{"compound": "Sb₄STe₅", "space_group": "C2/m, monoclinic", "system": "two-dimensional crystal, 1 layer", "method": "HSE06+D3", "energy of cleavage [J/m^2]": 0.25}
{"compound": "Ga4TeSeS2", "space_group": "Pm", "system": "sheet, 2 layers", "method": "r²SCAN+D3(BJ)-ATM", "energy of cleavage [J/m^2]": 0.20}
{"compound": "Sb6S4Te5", "space_group": "Cm", "system": "sheet, 1 layer", "method": "PET-MAD-S 1.6+D3(BJ) (machine-learned potential)", "energy of cleavage [J/m^2]": 0.35}
{"compound": "titanium trisulfide", "space_group": "Cmcm, orthorhombic", "system": "two-dimensional crystal, 2 layers", "method": "MACE-MPA-0+D3(BJ) (machine-learned potential)", "energy of cleavage [J/m^2]": 0.50}